{"formula": "rhombohedral CrWF6", "sg": "R-3, No. 148", "xc": "r2SCAN+rVV10", "cell volume per atom [Å^3/atom]": 12}
{"formula": "orthorhombic LiGdRh4B4", "sg": "F222, No. 22", "xc": "r2SCAN", "largest atomic magnetic moment [μ_B]": 7.03, "magnetic polarization J [T]": 0.00, "absolute DOS spin polarization at EF [%]": 0.0, "energy of the lowest non-ferromagnetic order relative to the ferromagnetic state [meV per magnetic atom]": -4}
{"formula": "K3AgO2", "sg": "Ibam", "xc": "HSE06", "theoretical band gap Eg [eV]": 3.1}
{"formula": "cubic ZrGe", "sg": "Fm-3m, No. 225", "xc": "PBE", "cell volume per atom [Å^3/atom]": 21}
{"formula": "rhombohedral KCu4Te4", "sg": "R-3m, No. 166", "xc": "r2SCAN", "net spin moment [μ_B/atom]": 0.0}
{"formula": "orthorhombic PON", "sg": "Pca21, No. 29", "xc": "r2SCAN+D4", "cell volume per atom [Å^3/atom]": 12}
{"formula": "TiW3", "sg": "P4/mmm", "xc": "r2SCAN", "bulk elastic modulus [GPa]": 250}
{"formula": "PdGeTeO6", "sg": "C2", "xc": "HSE06", "theoretical band gap Eg [eV]": 1.9}
{"formula": "orthorhombic IrPSe", "sg": "Pca21, No. 29", "xc": "PBE", "cell volume per atom [Å^3/atom]": 17}
{"formula": "Cs4Ag2Te3", "sg": "C2/c", "xc": "r2SCAN", "ΔE vs. competing phases [meV per atom]": 14}
{"formula": "rhombohedral Cs5PtSeI", "sg": "R3m, No. 160", "case": "no spin", "xc": "r2SCAN", "mass per unit volume [g cm⁻³]": 4.85, "atomization energy per atom [eV atom⁻¹]": 2.53}
{"formula": "monoclinic CsTi2Cl7", "sg": "P2/c, No. 13", "xc": "r2SCAN+U+rVV10", "net spin moment [μ_B/atom]": 0.0}
{"formula": "rhombohedral BPH3F5", "sg": "R3, No. 146", "xc": "r2SCAN+D4", "cell volume per atom [Å^3/atom]": 11}
{"formula": "monoclinic CuNbO3", "sg": "C2/m, No. 12", "xc": "r2SCAN", "ion-clamped dielectric constant (r²SCAN)": 5.78}
{"formula": "triclinic Li47N11Te7", "sg": "P1, No. 1", "xc": "r2SCAN", "cell volume per atom [Å^3/atom]": 13}
{"formula": "hexagonal LuCoPb", "sg": "P-62m, No. 189", "xc": "r2SCAN", "mass per unit volume [g cm⁻³]": 12.17, "ΔE vs. competing phases [meV per atom]": 149, "atomization energy per atom [eV atom⁻¹]": 4.15, "electronic density of states at the Fermi level N(EF) [per eV per atom]": 0.49}